pašavaite (Pd₃Pb₂Te₂), neutral vacancy on the palladium sublattice (V_Pd) (9-fold site), pure-element reservoirs, 28-atom supercell / r2SCAN / formation enthalpy: 0.9 eV
Sr₃LaPt₈ (Cm), neutral carbon interstitial (Cᵢ), pure-element reservoirs, 36-atom supercell / r2SCAN / formation enthalpy: 1.8 eV
EuGa₄(100) surface (I4/mmm), 6.5 Å thick / PBEsol (remark: doubtful) / N(E) within ~0.2 eV of EF: 1.085 states/eV per atom / spin polarization near the Fermi level: 47.80 %
Ca₂ScRh₇P₃ (I-4m2), yttrium at the calcium position (Y_Ca), 1 of 4 replaced / PBEsol / energy of substitution: -1.1 eV
Ca2Sn2TeSeO12 (C2) / r2SCAN (remark: doubtful) / hole eff. mass (directional harmonic avg.): 4.689 mₑ
MnRhP(010) surface (Pnma), 7.2 Å thick / r2SCAN / electron work function: 4.5 eV
YScSb₂(010) surface (Pmmn), 12.0 Å thick / r2SCAN / electron work function: 4.1 eV
Cd₆SSe₃Te₂ (Pm), neutral vacancy on the cadmium sublattice (V_Cd) (site 5 of 6), pure-element reservoirs, 24-atom supercell / PBEsol / formation enthalpy: 2.9 eV
ReI₃ (P2₁/m), manganese at the rhenium position (Mn_Re) (7-fold site), 1 of 6 replaced / rVV10 / total spin magnetic moment of the cell: 0.000 μB / largest atomic spin magnetic moment: 1.026 μB
HfTa4C5 (I4/m) / PBEsol / c33: 752.2 GPa / c44: 187.7 GPa / ν (Hill average): 0.214 / vL (polycrystal): 6.651 km/s / transverse elastic wave velocity in the polycrystal: 4.012 km/s / θD^el: 591.1 K
RbNaMgO2 (C2/c), (001) surface, 9.3 Å film / r2SCAN / valence band maximum below the vacuum level: 3.6 eV
MgCdHg₂Te₄ (R3m) / WC (remark: doubtful: it includes the strain energy of another functional's geometry) / formation energy per atom: -0.4 eV/atom
Ta₅W₄Al(110) surface (P4/mmm), 6.9 Å thick / r2SCAN / surface energy γ: 2.9 J/m^2
Ti₂Te (C2/m) / r2SCAN / computed bandgap: 0.0 eV
ZrTiGeSi₃(100) surface (C2), 8.7 Å thick / r2SCAN+rVV10 / N(E) within ~0.2 eV of EF: 0.447 states/eV per atom
ScZr₄In (Cmmm) / PBEsol / θD^el: 264.6 K
YZrZn₄ (F-43m), neutral vacancy on the yttrium sublattice (V_Y), 24-atom supercell / r2SCAN / N(E) within ~0.4 eV of EF: 0.744 states/eV per atom
SnSSe (P6₃mc), freestanding sheet, number of layers: 4 / PBE0@PBE (remark: doubtful) / valence band maximum below the vacuum level: 7.3 eV
Mg₂Cd₂S₃Te (R3m), neutral vacancy on the tellurium sublattice (V_Te), pure-element reservoirs, 32-atom supercell / PBEsol / formation enthalpy: 2.7 eV
KNaCd₂Sb₂(11-20) surface (P-3m1), 9.6 Å thick / r2SCAN / surface energy γ: 0.3 J/m^2
GaAl₄InP₃Sb₃ (Pm) / TM (remark: doubtful: the cell isn't fully relaxed) / hole eff. mass (directional harmonic avg.): 0.263 mₑ / formation energy referenced to the Pmm2 phases of GaAl₅P₃Sb₃ and GaIn₅P₃Sb₃: 5.505 meV atom⁻¹
tetragonal MnRh₂Sb / MACE-MPA-0 (machine-learned potential) / formation energy per atom: -0.4 eV/atom
Zr₆Si₂O₁₅F (P1), near configuration / HSE06 (remark: doubtful) / defect pairing energy (negative when pairing is favourable): 0.032 eV
Nb₄CoAs(101) surface (P4/mcc), 7.8 Å thick / r2SCAN+rVV10 / N(E) within ~0.2 eV of EF: 0.844 states/eV per atom